Computed values

Task: estimate the r2SCAN+rVV10 result for a freestanding (-111)-oriented monoclinic Hf0.5Zr0.5O2 (P21/c) thin film with a thickness of 6 cation layers (Hf and Zr in alternate planes, bare, doped with 2 Y for Hf and 1 O vacancy per 44 Å² cell, dopants in the outermost cation layer) (remark: this method missed its lab check).
Answer: segregation energy of Y dopants from mid-film sites (negative if energetically favourable) -1.122 eV per Y